DFT results

Formula, Symmetry, Method, d_avg (Al site to first-shell neighbours) [Å]
Al6Se7, P21/m, DFT-PBEsol, 2.604